(100)-oriented orthorhombic La3Ni surface in Pnma, 3.5-Å-thick slab; DFT (r2SCAN); γ_surf 1.02 J m-2
(010)-oriented monoclinic PtNi2 surface in C2/m, 3.7-Å-thick slab; DFT (r2SCAN); γ_surf 2.30 J m-2
(101)-oriented tetragonal Y3CuZn2 surface in P4/mmm, 9.9-Å-thick slab; DFT (r2SCAN); γ_surf 1.38 J m-2
(100)-oriented tetragonal MgYSc surface in P4/nmm, 5.0-Å-thick slab; DFT (r2SCAN); γ_surf 1.15 J m-2
V10Mn in C2/m, (001) surface, 14.6 Å film; MACE-MPA-0 (machine-learned potential); γ_surf 2.91 J m-2
Mg4PdAl in I422, (100) surface, 16.8 Å film; DFT (r2SCAN); γ_surf 0.98 J m-2
MgHgS2 in Cm, (010) surface, 5.7 Å film; DFT (PBEsol); γ_surf 0.37 J m-2
(10-10)-oriented hexagonal Cu5Si surface in P-62m, 15.2-Å-thick slab; DFT (PBEsol); γ_surf 1.76 J m-2
(10-10)-oriented trigonal V2Ru surface in P-3m1, 10.7-Å-thick slab; PET-OMat-S (machine-learned potential); γ_surf 2.67 J m-2
Cu8In in I4/mmm, (110) surface, 11.0 Å film; DFT (PBEsol); γ_surf 1.88 J m-2
(100)-oriented tetragonal BaGa4 surface in I4/mmm, 13.6-Å-thick slab; hybrid DFT (HSE06) (remark: doubtful: it includes the strain energy of another functional's geometry); γ_surf 0.73 J m-2
SrRuIrGa2 in I-4m2, (100) surface, 10.6 Å film; hybrid DFT (HSE06) (remark: doubtful: it includes the strain energy of another functional's geometry); γ_surf 1.54 J m-2
(001)-oriented cubic ReSeTe surface in F-43m, 15.3-Å-thick slab; r2SCAN+rVV10 (remark: doubtful: it includes the strain energy of another functional's geometry); γ_surf 0.77 J m-2
(100)-oriented tetragonal FeCoPt2 surface in I4/mmm, 9.4-Å-thick slab; DFT (r2SCAN) (remark: doubtful: it includes the strain energy of another functional's geometry); γ_surf 2.31 J m-2
FeRh2Al3 in P4/mmm, (110) surface, 6.2 Å film; HISS (remark: doubtful: it includes the strain energy of another functional's geometry); γ_surf 1.61 J m-2
(110)-oriented orthorhombic SrAuAg surface in Pnma, 7.9-Å-thick slab; DFT (r2SCAN); γ_surf 0.84 J m-2